Computed values

crystal; symmetry; system; method; result
Ca2Gd3Si3O13; P6_3/m; -; DFT (r2SCAN); mean atomic volume 12.8 Å^3/atom
Re3Ir4; P6_3/m; -; DFT (r2SCAN); mean atomic volume 14.3 Å^3/atom
Ca4Lu2O7; Cmcm; -; DFT (r2SCAN); K_0 126 GPa
Ca3Lu2Ge5; Pnma; (210)-oriented surface; DFT (r2SCAN); specific surface energy 0.88 J m⁻²